DFT results

LaYAl2O6 (Imm2) by GW (G0W0 from PBE) => theoretical lowest direct bandgap 5.981 eV